Calculated properties

HSE06 on r2SCAN geometries run on low-density amorphous InGaZnO4 (5.24 g/cm³), O atom (bonded to 2 In, 1 Ga and 1 Zn; 3.64 Å from the defect) at interstitial H (charge -1; as a hydroxyl; nearest metals In at 2.5 Å, In at 2.7 Å, Zn at 2.8 Å, In at 2.8 Å and In at 3.1 Å) (remark: such values missed their lab check; a learned potential made the glass; metals trap two of the electrons, and in HSE06 such forms are almost never as stable as charge +1; includes a lasting rearrangement of the glass) finished: quadrupole coupling C_Q of ¹⁷O = 6.03 MHz